Compound  Symmetry  Case  Theory  Remark  Result  measured
ordered GaP0.6As0.4  R3m  ε_biax = -1.5% in the (0001) plane  GGA-PBE  -  strain perpendicular to the (0001) plane 0.640 %  -
perovskite-type CMn4  -  -  GGA-PBE  doubtful  total magnetic moment per atom 0.00 μB per atom  -
HfS8SnZr2  Cm  -  r2SCAN+D3(BJ)  -  mean atomic volume 22.8 Å³ per atom  -
LaO6Sc2Y  P-6m2  +2% [1-100] uniaxial strain  GGA-PBE  -  mean atomic volume 14.6 Å³ per atom  -
Sc2InAlN4  P2/m  -1% biaxial strain in the (010) plane  PET-OMAD-S (machine-learned potential)  -  mean atomic volume 10.7 Å³ per atom  -
chromium disilicide  I4/mmm  -  GGA-PBE  -  formation enthalpy -0.37 eV atom⁻¹  CrSi2 (P6222): formation enthalpy = -83.7 kJ/mol (298 K, Knudsen effusion mass spectrometry)
FePt  Pm-3m  -  GGA-PBE  not the ground state  maximum site-projected spin moment 3.021 μ_B  FePt (CuAuI type, P4/mmm): ordered moment = 2.8 μB (for Fe, 300 K, atomically ordered)
ordered Zn0.5Hg0.5S  P-4m2  -  GGA-PBEsol  -  density 6.185 g/cm³; mean nearest-neighbour (NN) spacing 2.387 Å; lattice parameter along the a axis 3.947 Å; c 5.689 Å; mean distance between the zinc site and the 4 closest atoms 2.339 Å  -